According to r2SCAN on HSE06 geometries, the (N_O–Al_Zn) defect complex in monoclinic IGZO (P2/m) (Ga and Zn ordered in rows, charge +1, spin 1/2, on the O site with 2 Ga and 2 Zn at a mean 2.03 Å, about Cs symmetry, nucleus: Ga with 4 O at 1.87 to 2.17 Å and 1 N at 1.96 Å, 1.96 Å from the atom with the most spin, mean of 2 alike) (remark: the isotropic part lacks core polarization; in a test radical the isotropic part was over 25% off the all-electron value) has an isotropic hf interaction constant a of ⁶⁹Ga of -112 MHz and a dipolar hyperfine coupling T(⁶⁹Ga) (A∥ = A_iso + 2T) of -1.93 MHz. According to rev-vdW-DF2 on r2SCAN+rVV10 geometries, one HF molecule on free-standing graphene with a divacancy (remark: r2SCAN+rVV10 missed its lab check on the few such cases measured; the molecule can also react with the sheet) has a physisorption energy (negative if bound) of -0.172 eV. At the harmonic transition-state theory on optB88-vdW//rev-vdW-DF2 level, the reaction Ru(chd)(CO)* → Ru(chd)* + CO* on Ru(10-11) (chd: 1,3-cyclohexadiene) (remark: the same calculation in rev-vdW-DF2 missed its lab check on barriers; the barrier may be far too high, as the path may not begin at the reactant's lowest pose) shows a log10(k_f/s⁻¹) at 200 °C of 6.9, a log10(k_f/s⁻¹) at 300 °C of 8.2, a log10(k_f/s⁻¹) at 400 °C of 9.1 and a 300 °C reverse rate constant per site at unit coverages, log10(k/s⁻¹) of 8.2. At the CCSD(T)-corrected RPA+rSE//r2SCAN+rVV10 level, acetylacetone (enol) adsorbed on α-cristobalite SiO2(101) with 4.9 Si-CH3 per nm² (coverage 0.61 per nm², intact) (remark: not checked against measurements; at best metastable, as a reacted form is lower in r2SCAN+rVV10) shows an adsorption energy (negative if bound) of -0.39 eV. According to rev-vdW-DF2, EtCOOH adsorbed on Mo(110), with half a layer of O in threefold hollows (2×1) (coverage 0.89 per nm², intact) has a shortest bond from adsorbate O to surface Mo of 2.18 Å. According to r2SCAN+rVV10//rev-vdW-DF2, the surface reaction SiCl2F* → SiCl2* + F* on the Si-terminated MnP-type RhSi(011) surface (axes b < a < c) (remark: not checked against measurements) has a reaction energy at infinite separation of the adsorbed species of -0.49 eV. According to scalar-relativistic CCSD(T), a single gas-phase pair of neutral Ar and Rb atoms (lowest electronic state found, classical scattering by the repulsive part of the potential, by centre-of-mass energy) (remark: not checked against measurements) has a momentum transfer cross-section σ_mt at a collision energy of 100 eV of 4.57 Å², a momentum transfer cross-section σ_mt at a collision energy of 300 eV of 2.55 Å² and a momentum transfer cross-section σ_mt at a collision energy of 1000 eV of 1.20 Å². According to LDA on r2SCAN+rVV10 geometries, the 180° polarization domain wall on the (010) plane of orthorhombic ZrO2 (space group No. 29, Pca2_1) (with the tetragonal pattern reversed and the polar layers in register, which is locally Pbca, strained across the polar axis by 0% along a and +1.5% along b) (remark: not checked against measurements) has a DW energy of -13.5 mJ/m² and a coherent wall-motion barrier per step with O passing through the cation plane of 211.7 mJ/m². At the LC-ωPBE-D3(BJ)/SMD//B3LYP-D4 level, the aqueous cleavage of the Si-O bond of SiH3-OH by H3PO4 (3 further explicit waters, etchant at 1 mol/L, associative path) (remark: this method missed its lab check) shows a maximum Gibbs energy rise from the reactants or any minimum to a later transition state at 25 °C of 58.0 kJ/mol and a log10 of the reaction rate per bond in 1/s from the Eyring equation at 25 °C with 1 M etchant of 2.6. According to harmonic transition-state theory on RPBE//rev-vdW-DF2, the reaction Al(N(CH3)2)(iPr-amd)* → Al(N(CH3)2)* + iPr-amd* on Al-terminated θ-CuAl2(001) (iPr-amd: N,N'-diisopropylacetamidinate) (remark: the surface itself rearranges; only an estimate, as no saddle converged) has a log10(k_f/s⁻¹) at 200 °C of -5.4, a log10(k_f/s⁻¹) at 300 °C of -2.4, a log10(k_f/s⁻¹) at 400 °C of -0.3 and a 300 °C reverse rate constant per site at unit coverages, log10(k/s⁻¹) of 0.2. According to DFT (PBEsol), nonpolar orthorhombic Pbcn HfO2 co-doped with 6.25% V on the cation sublattice and 3.12% N on the anion sublattice (stress-free, one quasi-random Hf30V2O62N2 cell) (remark: not checked against measurements) has an energy difference from the polar Pca2_1 phase, E − E(Pca2_1) of 37.5 meV per formula unit. At the rev-vdW-DF2//r2SCAN+rVV10 level, initially bare Ge(100), with buckled dimers (p(2×2)), after adsorbing 3.1 O per nm² (1.28 nm² cell) (remark: a rebuilt layer, which a real surface needn't reach; r2SCAN+rVV10 missed its lab check on level shifts) shows a vacuum level offset between the modified and unmodified surfaces (modified minus unmodified), referenced to the bulk-like region of the slab of 0.06 eV. At the r2SCAN on r2SCAN+rVV10 geometries level, a surface Si atom (bonded to 2 Si, and to P of the adsorbate; 0.4 Å below the adsorbate-free surface's top heavy atom) beside reacted PCl3 (split into P (on Si) and 3 × Cl (on Si)) on clean Si(100)-p(2×2) with buckled dimers (coverage 0.85 per nm²) (remark: other products may be lower) shows a ground-state q_Bader(Si) of 0.57 e and a QTAIM charge of Si in the presence of the core hole, including the hole's charge of -0.83 e. According to optB88-vdW//rev-vdW-DF2, the reaction CH3N* → CH2N* + H* on Si-terminated tetragonal MoSi2(112) (remark: not checked against measurements) has a reaction energy at infinite separation of the adsorbed species of 0.24 eV. At the HSE06-D3//r2SCAN+rVV10 level, HCl adsorbate on a clean amorphous HfO2 substrate (coverage 0.84 per nm², reacted: split into Cl (on Hf) and H (on O), 1 Cl-H bond opened) (remark: not checked against measurements; one small patch, and a learned potential made the glass; other products may be lower) shows a reaction energy for chemisorption from the gas, with reaction at the surface (negative = exothermic) of -2.79 eV. According to rev-vdW-DF2//r2SCAN+rVV10, HCOOH on hydroxylated wz-ZnO(10-10) (3.0 terminal OH, 3.0 bridging OH, 3.0 H2O per nm²) (coverage 0.75 per nm², intact) (remark: not checked against measurements; at best metastable, as a reacted form is lower in r2SCAN+rVV10) has an adsorption energy (negative if bound) of -0.73 eV. At the r2SCAN meta-GGA level, an O atom (bonded to 2 Ga and 1 Zn; 3.90 Å from the defect) at an O vacancy holding one H (charge +1; as H on metal; the missing O was bonded to 3 Ga; nearest metals Ga at 1.8 Å, Ga at 2.0 Å, Ga at 2.3 Å, Ga at 3.3 Å and Zn at 3.4 Å) in amorphous Ga-Zn mixed oxide with a molar Ga-to-Zn ratio of 2:1 (remark: such values missed their lab check; a learned potential made the glass) shows a ¹⁷O QCC (C_Q) of 6.06 MHz and a η_Q of 0.23. At the r2SCAN+rVV10 level, zinc blende GaN doped with 41.7% Sc on the cation sites (stress-free, one quasi-random Ga28Sc20N48 cell) shows an average Bader charge of Ga of 1.61 e, an average Bader charge of Sc of 1.88 e and an average Bader charge of N of -1.72 e. According to DFT (PBEsol), wurtzite AlN co-doped with Ca (12.5% of cation sites) and Hf (12.5% of cation sites) (stress-free, one quasi-random Al36Ca6Hf6N48 cell) (remark: not checked against measurements) has a lattice parameter a of 3.263 Å and a unit-cell edge c of 5.073 Å. According to r2SCAN+rVV10, a free-standing α-Al2O3(0001) thin film (corundum, R-3c, 8 cation layers) (indexed on a 4.8 × 4.8 × 13.0 Å cell, with 1 H2O taken up on each face per 20 Å² cell) (remark: not checked against measurements) has an effective coordination number (ECN) in cation layer 1 from the surface, top and bottom averaged of 4.8, an effective coordination number (ECN) in cation layer 2 from the surface, top and bottom averaged of 5.8, an effective coordination number (ECN) in cation layer 3 from the surface, top and bottom averaged of 5.8 and an effective coordination number (ECN) in cation layer 4 from the surface, top and bottom averaged of 5.8. According to HSE06 hybrid DFT, an O vacancy near the interface of m-HfO2(001) on a-SiO2 (0.2 Å into the monoclinic HfO2 from interface 1, at a site bonded to 2 Hf + 1 Si) (remark: one site in one model; a metastable level; this method missed its lab check; includes rebonding) has an optical level for charge +1 to 0, above the valence-band maximum of monoclinic HfO2 of 4.50 eV, an energy gained by relaxing the defect in charge state 0 from the geometry of charge state +1 of 1.84 eV, an optical level for charge 0 to +1, above the valence-band maximum of monoclinic HfO2 of 0.95 eV, an energy gained by relaxing the defect in charge state +1 from the geometry of charge state 0 of 1.71 eV and a mass-weighted atomic displacement on charge capture or emission, ΔQ (+1/0) of 6.8 amu^½ Å. According to optB88-vdW//rev-vdW-DF2, AlH(CH3)* → Al(CH3)* + H* on Al/Ni-terminated NiAl(110) (remark: this method puts whole depositions too far uphill) has a reaction energy at infinite separation of the adsorbed species of -0.09 eV. According to B2GP-PLYP-D3(BJ)//ωB97X-D3(BJ), the reaction ZrOI(g) → ZrI(g) + O(g) (remark: not checked against measurements; a ground state's spin is unsure) has a BDE(0 K) of 8.03 eV. At the r2SCAN meta-GGA level, an O atom (bonded to 2 In and 1 Ga; to 3 In and 1 Ga without the defect; 3.36 Å from the defect) at interstitial H (charge -1; as a hydroxyl; nearest metals Zn at 2.5 Å, In at 2.7 Å, In at 2.7 Å, In at 2.9 Å and Ga at 3.1 Å) in amorphous In-Ga-Zn oxide (In:Ga:Zn = 4:2:3) (remark: such values missed their lab check; a learned potential made the glass; it may ionize in a larger cell; metals trap two of the electrons, and in HSE06 such forms are almost never as stable as charge +1; the sign means little, as η is near 1) shows a ¹⁷O QCC (C_Q) of -3.99 MHz and a η_Q of 0.97. At the HSE06 on r2SCAN geometries level, an O atom (bonded to 1 In, 2 Ga and 1 Zn; 2.45 Å from the defect) at an O vacancy holding one H (charge +1; as H on metal; the missing O was bonded to 3 Ga and 1 Zn; nearest metals Ga at 1.8 Å, Ga at 2.2 Å, Ga at 2.3 Å, Zn at 2.3 Å and Ga at 2.9 Å) in amorphous In-Ga-Zn oxide (In:Ga:Zn = 1:3:2) (remark: such values missed their lab check; a learned potential made the glass) shows a ¹⁷O QCC (C_Q) of 2.26 MHz. According to HSE06 hybrid DFT, the Nb_Si defect in tetragonal ordered Ge0.25Si0.75 (P-4m2) (an ordered alloy, on the 2g site with 2 Si + 2 Ge neighbours at a mean 2.38 Å, with the pure elements as reservoirs) (remark: a hybrid suits this metal reservoir poorly; not checked against measurements) has a formation energy with the Fermi level at midgap of 3.04 eV, an equilibrium charge state for a mid-gap Fermi level of 0.00 e, a formation energy E_f of the defect with charge +1 for a Fermi level at the top of the valence band of 2.67 eV, a formation energy E_f of the defect with charge 0 for a Fermi level at the top of the valence band of 3.04 eV and a formation energy E_f of the defect with charge -1 for a Fermi level at the top of the valence band of 3.61 eV. At the r2SCAN meta-GGA level, off-center C on W's site in W5Si3 (I4/mcm) (the 4b W site) shows a ΔV_rel, 192-site supercell of -7.0 Å3, a shortest defect–Si distance of 1.98 Å, a distance of the C defect atom from the centre of its site of 1.08 Å and a Bader charge of the C defect atom of -1.62 e. According to HSE06 hybrid DFT, the Ru_Si defect in zinc-blende Si0.5Ge0.5 (an ordered alloy, in its lowest form at each charge) (remark: the same atoms are lower as another defect; a charge isn't stable at this strain; not checked against measurements) has a (0/-1) charge transition level above the VBM at -1.5% hydrostatic volume change of 1.077 eV, a defect level (0/-1) above E_v with -2% biaxial strain in the (001) plane, in the energetically preferred orientation of 0.882 eV and a defect level (0/-1) above E_v with +2% biaxial strain in the (001) plane, in the energetically preferred orientation of 0.812 eV. At the PW6B95-D3(BJ)//ωB97X-D3(BJ) level, the vapor-phase oxidative insertion of the acetylacetonate complex Rh(acac) into SiH2Cl2 yielding Rh(SiH2Cl)(acac)Cl (acac: acetylacetonate) (remark: the same calculation in ωB97M-V missed its lab check on activation energies; a ground state's spin is unsure) shows a relative enthalpy ΔH of the singlet TS in step 2 of 2 at 298 K (separated reactants as zero) of -154.6 kJ/mol. According to harmonic transition-state theory on rev-vdW-DF2, the reaction SiH2SiH2* → 2 SiH2* on Ni-terminated δ-Ni2Si(100) (axes b < a < c) (remark: this method missed its lab check on barriers) has a log10(k_f/s⁻¹) at 200 °C of 7.5, a log10(k_f/s⁻¹) at 300 °C of 8.4, a log10(k_f/s⁻¹) at 400 °C of 9.1 and a 300 °C reverse rate constant per site at unit coverages, log10(k/s⁻¹) of 8.5. According to RPBE-D3//r2SCAN+rVV10, HBr adsorbed on bare GaN(10-10) (coverage 1.01 per nm², intact) (remark: not checked against measurements; at best metastable, as a reacted form is lower in r2SCAN+rVV10) has an adsorption energy (negative if bound) of -0.54 eV. At the r2SCAN meta-GGA level, an O atom (bonded to 1 In, 1 Ga and 1 Zn; 3.73 Å from the defect) at an O vacancy (charge 0; the missing O was bonded to 1 In, 1 Ga and 1 Zn; nearest metals In at 1.9 Å, Zn at 2.0 Å, Ga at 2.0 Å, Zn at 3.2 Å and Zn at 3.3 Å) in non-crystalline In–Ga–Zn oxide with [In]:[Ga]:[Zn] = 1:1:4 (remark: not checked against measurements; a learned potential made the glass; it may ionize in a larger cell; with the core hole its sign may differ) shows an O 1s binding energy shift without final-state effects, relative to the O average in the defect-free film of 0.30 eV and an initial-state O 1s core-level shift (CLS) from the same atom's binding energy in the pristine structure of 0.05 eV.